Formula  System  Functional  Remark  Result
Si(100)-2×1 fully covered by Br-Si-Si-Br dimers  one impact of a neutral 15 eV Ar atom, incident along the normal, on a line that passes 0.93 Å from Br 2.1 Å above the top and 0.70 Å from Si at the top, slab at 0 K, depths below the host's highest atom, negative above it  r²SCAN molecular dynamics  one trajectory, not a mean  gain in potential energy (at 180.4 fs) 7.17 eV; gain in potential energy (at 516.4 fs) 6.25 eV
bare W(100) slab  one impact of a neutral 15 eV He atom, 0° off-normal, 0 K slab, initial line of flight 0.42 Å from W in the top layer and 1.76 Å from W at z = 1.5 Å, depth z positive into the slab from the outermost host atom  r²SCAN molecular dynamics  one trajectory, not a mean  gain in potential energy (at 0.5 fs) 0.02 eV; gain in potential energy (at 2.9 fs) 0.10 eV; gain in potential energy (at 5.3 fs) 0.25 eV; gain in potential energy (at 7.8 fs) 1.48 eV; gain in potential energy (at 10.5 fs) 13.16 eV; gain in potential energy (at 11.9 fs) 8.04 eV